r²SCAN+rVV10 run on a-TiO2 (4.1 OH/nm²), bis(ethylcyclopentadienyl)ruthenium adsorbed on a full inhibitor layer of 3-hexyne (bound by hexyne + H* → C6H11*; 2.7 per nm²), less one molecule per cell,, cell footprint 1.46 nm² (remark: not checked against measurements; one patch of a glass that a learned potential made) finished: molecular E_ads, negative for exothermic adsorption = -1.08 eV
r²SCAN+rVV10 run on MeNH2 adsorbed on Si(111), with one H on each top Si atom, non-dissociative adsorption, θ = 0.87 nm⁻² (remark: not checked against measurements) finished: energy of adsorption, negative when adsorption is favorable = -0.22 eV
r²SCAN+rVV10 run on β-Si3N4(10-10) surface with 4.5 NH2 groups and 4.5 NH groups per nm², etch step (*N)3Si(NH2) + HF(g) → (*N)3SiF + NH3(g) (HF replacing NH2), computational cell spanning 1.32 nm² in the surface plane (remark: this method missed its lab check on barriers; a higher saddle may lie on the way; the saddle covers only a later part of the step; the saddle covers only part of the step) finished: reverse activation energy relative to the adsorbed products = 1.64 eV
rev-vdW-DF2 run on one silicon atom incorporated at the cobalt lattice site 0.7 Å below the CoSi2 (111) surface terminated by silicon (remark: this method missed its lab check on pure metals; the thin clean slab is slightly more stable with its upper planes slid) finished: formation energy of substitutional Si on the Co site, referenced to solid Si and ferromagnetic solid Co = 0.99 eV, segregation energy relative to the equivalent site 3.8 Å below the surface (negative if this site is favored) = -0.90 eV
HSE06 hybrid DFT run on a-Al2O3/a-InGaZn4O7 stack, Al atom (bonded to 4 O at 1.73 to 1.81 Å; 3.1 Å from the defect's centre; 0.9 Å into the amorphous InGaZn4O7 from the interface) at an O vacancy with added 2 H (charge +4; 1.6 Å into the amorphous Al2O3 from the interface) in a stack (remark: one small model of the interface; includes a wider rearrangement of the stack; atoms move off their sites; the passivant doesn't stay bonded at the defect) finished: ground-state IAO charge of Al = 1.27 e
optB88-vdW//rev-vdW-DF2 run on the reaction Ni(dmap)* → Ni(CH3N(CH3)CHCH(CH3)O)* + H* on Ni/Si-terminated NiSi(111), dmap: 1-dimethylamino-2-propoxide (remark: this method puts whole depositions too far uphill) finished: surface reaction energy ΔE, each adsorbate in its own cell = 0.22 eV
PBEsol on HSE06 geometries run on ZB GaAs, vacant Ga site (Va_Ga), charge -1, spin 1, about C3v symmetry, nucleus: As with 4 Ga at 2.45 to 2.48 Å, 4.13 Å from the atom with the most spin, mean of 6 alike (remark: probably depends on the cell's size; the isotropic part lacks core polarization; in a test radical the isotropic part was over 25% off the all-electron value) finished: Fermi contact hyperfine constant of ⁷⁵As = 7.16 MHz, axial component T of the As-75 hyperfine tensor (A∥ = a_iso + 2T) = 7.78 MHz
RPBE ΔSCF on r²SCAN+rVV10 geometries run on adsorbate-free Rh(111), Ta atom (bonded to 5 Cl, and to 3 Rh of the surface) of intact adsorbed TaCl5, coverage 1.01 × 10¹⁴ cm⁻² (remark: its lab check passed, but had no case like this; its calibration, in a metal, may not carry over; less sure for a transition metal in a compound) finished: EB(Ta 4f7/2) (EF = 0, calibrated to one experimental line) = 24.11 eV
r²SCAN+rVV10 run on a shorted capacitor of wurtzite ZnO (0001) between Si-ended NiSi2(111) electrodes, 8 cation planes thick, fluorite-type NiSi2 strained to fit the film, abrupt single-domain model (remark: not checked against measurements) finished: out-of-plane strain at the film center relative to bulk with the same in-plane lattice parameters = 0.2 %, mean out-of-plane polar cation–anion off-centring in the bulk material = 0.63 angstrom
r2SCAN meta-GGA run on AlAs (F-43m), Ti_Al at the (111) intrinsic stacking fault, q = +1 (remark: not checked against measurements) finished: dopant segregation energy at the site closest to the fault plane, taken from the side of the polar fault with the lower dopant energy, negative values meaning segregation is favored = -0.019 eV
r²SCAN+rVV10 run on SiMe3Cl adsorbed on hydroxylated hexagonal La2O3(0001), with 10.0 OH per nm², non-dissociative adsorption, θ = 0.83 nm⁻² (remark: not checked against measurements; one of several forms of this termination; the surface is metastable, as it has a lower form; at best metastable, as a reacted form is lower in r2SCAN+rVV10) finished: energy of adsorption, negative when adsorption is favorable = -0.60 eV
r²SCAN-D4//PBE0-D3(BJ) run on gas-phase reaction YCl2(OiPr) → YCl2 + OiPr (remark: not checked against measurements) finished: bond dissociation enthalpy at 298 K = 477.3 kJ/mol
r²SCAN-D4/SMD//B3LYP-D4 run on acid hydrolysis of the Si–O bond in Si(OH)3-OTi(OH)3 (titanium silicate cluster model) with H3O⁺ in aqueous solution, 3 additional explicit water molecules, 1 M etchant, associative mechanism (remark: this method missed its lab check; includes the metal's uptake of water; the metal may hold too few waters; forms with a further bridge, which can be much lower, were left out) finished: G_rel of the reactant complex (RC) at 25 °C, with the infinitely separated reactants set to zero = 9.4 kJ/mol, G(TS1) − G(separated reactants) for Si–O formation at 25 °C = 59.3 kJ/mol, G(first intermediate, adduct) − G(separated reactants) at 25 °C = 44.6 kJ/mol, ΔG(separated reactants → adduct Int2) at 25 °C = 58.4 kJ/mol, ΔG(TS3, Si–O cleavage) vs. separated reactants at 25 °C = 65.4 kJ/mol, ΔGPC relative to isolated reactants (T = 25 °C) = 28.2 kJ/mol
HSE06 on r²SCAN geometries run on amorphous In-Ga-O with In:Ga = 1:1, Ga atom (bonded to 4 O; 1.83 Å from the defect) at an O vacancy (charge +2; the missing O was bonded to 1 In and 2 Ga; nearest metals Ga at 1.7 Å, Ga at 1.8 Å, In at 2.1 Å, Ga at 3.0 Å and Ga at 3.2 Å) (remark: such values missed their lab check; a learned potential made the glass; the sign means little, as η is near 1) finished: NQCC C_Q for Ga-71 = -13.0 MHz
CCSD(T)//ωB97X-D3(BJ) run on the gas-phase ion-pair formation e⁻ + VO(OMe)2 → V(OMe)2⁺ + O⁻ + e⁻ (remark: not checked against measurements; some of this molecule's thresholds have a large triples correction) finished: 0 K thermochemical threshold energy = 12.01 eV
DFT (PBEsol) run on Ru self-diffusion along the coincidence interface of Ru(0001) with Si-terminated 3C-SiC(111), 4:3 lattice match, 30° rotation, strains of 1.4% and 1.4% in SiC (remark: the same calculation in r2SCAN missed its lab check; an idealized interface) finished: activation energy for diffusion along [2-1-10] (including any defect formation energy) = 3.71 eV, activation energy for diffusion along [01-10] (including any defect formation energy) = 3.71 eV, activation energy in the easiest direction minus the bulk value = -1.85 eV
PBE0-D3(BJ)/SMD//B3LYP-D4 run on aqueous cleavage of the In-N bond of [In(OH)3-NH2]⁻ (a cluster model of InN in an alkali) by HF with H3O⁺, 3 extra explicit H2O, [preassociated etchant] = 1 M, via initial coordination of the entering group to the metal (remark: this method missed its lab check; the change with temperature is unreliable; the metal has fewer neighbors than in many solids, so may react far more easily than its film; the metal may hold too few waters; ωB97M-V's barriers on metals are below measured ones) finished: log10 of the pseudo-first-order Eyring rate constant per bond in s⁻¹ at 80 °C and 1 mol/L preassociated etchant = 6.1
HSE06 on r²SCAN geometries run on amorphous 1:3:2 indium-gallium-zinc oxide, O atom (bonded to 1 In, 1 Ga and 1 Zn; 3.26 Å from the defect) at interstitial H (charge -1; as H on metal; nearest metals Zn at 1.7 Å, Zn at 2.1 Å, Ga at 2.5 Å, In at 3.2 Å and Zn at 3.4 Å) (remark: such values missed their lab check; a learned potential made the glass; usually not the lowest form at this charge) finished: electric quadrupole coupling constant C_Q of the O-17 nucleus = 6.02 MHz
CCSD(T)//ωB97X-D3(BJ) run on splitting of a free ReS3 molecule into neutral ReS2 and S fragments (remark: not checked against measurements; some of this molecule's thresholds have a large triples correction) finished: bond dissociation energy at 0 K = 4.93 eV
ωB97M-V//r²SCAN+rVV10 run on H-terminated Ge(111), reaction Ge2H6(g) + H* → GeH3* + GeH4(g) (exchange with a surface group; the molecule's Ge atom gives one of its own H atoms to the leaving group, and takes the surface's) at a surface Ge atom, cell cross-section 1.25 nm² parallel to the surface (remark: not checked against measurements) finished: pre-reaction adsorption energy, negative when bound = -0.28 eV, reaction energy with both reactants and products at infinite separation = -0.32 eV, energy of reaction from isolated reactants to adsorbed products, before any product desorbs = -0.49 eV, energy needed to release the adsorbed product into the gas phase = 0.17 eV
r²SCAN+rVV10 run on HfF4 (100) with one HfF4 unit added, ligand transfer F* + AlCl(CH3)2 → CH3* + AlFCl(CH3), which hands CH3 to the added Hf atom (originally bonded to 6 F), simulation cell with a 1.52 nm² cross-section parallel to the surface (remark: not checked against measurements) finished: binding energy of the reactant on the surface before reaction (negative if bound) = -1.94 eV, energy of the separated products relative to the separated reactants = 0.37 eV, energy of reaction from the isolated reactants to the adsorbed products, without desorption = -1.18 eV, energy of the desorbed gaseous product relative to its adsorbed state = 1.55 eV
ωB97X-D3(BJ) run on intermediate species in the vapor-phase ligand exchange of MoO2Br2 with Al(CH3)2Cl producing MoO2BrCl and Al(CH3)2Br, total spin 0, having both the existing and the new bonds finished: d(Al–Br) for the bond formed by the reaction = 2.46 angstrom, Al-Br Mayer bond order (bond formed by the reaction) = 0.53
r2SCAN meta-GGA run on CuAl2 (I4/mcm), Au at the Cu position (Au_Cu) (remark: not checked against measurements) finished: dissolution energy of Au with elemental bulk Au and Cu as reference states = 0.00 eV
r²SCAN ΔSCF on HSE06 geometries run on SiO2 on 4H-SiC(0001) and (000-1), Si atom (bonded to 4 C at 1.80 to 1.87 Å; bonded to the added C; 3.5 Å into the 4H-SiC from the interface at the C face (000-1) of 4H-SiC) at interstitial C (charge +1; spin moment 1 μB; 5.3 Å into the 4H-SiC from the interface at the C face (000-1) of 4H-SiC) in a stack (remark: atoms' shifts narrowly missed their lab check; one small model of the interface; the mean of any spin-split line; the frozen core made Si's shifts 12% too large in test molecules) finished: Si 2p core-level shift relative to the same atom in the defect-free structure = 0.34 eV